[optB88-vdW] MgPd2Cu [P4/mmm, No. 123], Pt_Pd center, substituted fraction x = 1/16: density of states within about 0.4 eV of the Fermi level = 0.266 states/eV per atom
[HSEsol] Sc3Hf2ZrN6 [C2/m, No. 12], (010) surface, 4.8-Å-thick slab (remark: doubtful: it includes the strain energy of another functional's geometry): surface energy = 3.50 J/m²
[PET-OMAD-S (machine-learned potential)] Ga3PAsSb [Pm, No. 6], Sn_Ga center (site 6 of 6), substituted fraction x = 1/12: substitution energy = 0.76 eV
[r2SCAN+rVV10] Ni7GaAs2 [I4/mmm, No. 139], (100) surface, 5.4-Å-thick slab (remark: doubtful: the cells may differ in a second way, such as a distortion that only some of them made, so their differences needn't come from the stated change): surface energy = 1.95 J/m²
[DFT (PBEsol)] Pd3As2 [Ibam], (010) surface, 15.4 Å film: density of states within about 0.2 eV of the Fermi level = 0.382 states/eV per atom
[DFT (r2SCAN)] copper germanium sulphide [Imm2, No. 44], Cl_S center (next to 3 Cu and 1 Ge), substituted fraction x = 1/15: density of states within about 0.4 eV of the Fermi level = 0.212 states/eV per atom
[hybrid DFT (HSE06)] Cs3PS3 [R3m, No. 160]: lattice constant a = 11.15 Å, lattice constant c = 6.928 Å
[DFT (r2SCAN)] CoCu2 [P-6m2, No. 187], (11-20) surface, 4.9-Å-thick slab: surface energy = 2.03 J/m²
[DFT (r2SCAN)] CaLa4Ag5 [P4/mmm, No. 123], neutral Ca_La center (site 1 of 2), simulation box of 40 atoms: density of states within about 0.4 eV of the Fermi level = 0.854 states/eV per atom
[DFT (r2SCAN)] ordered Ba0.5Sr0.5Te [P4/mmm, No. 123]: calculated smallest direct gap = 2.051 eV
[hybrid DFT (HSE06)] CaGaAsO [P63mc, No. 186]: hole mass (harmonic mean over directions) = 0.229 m_e
[hybrid DFT (HSE06)] TaMoS2Se2, N substituting for S (next to 2 Mo and 1 Ta) in a sheet, 1 in 12 (remark: doubtful): work function = 5.93 eV